First-principles data

DFT (r2SCAN) predicts that a (1 1 0)-oriented AuSn4 surface (No. 88) (8.8 Å thin film) has a density of states within about 0.2 eV of the Fermi energy of 0.397 states/eV per atom.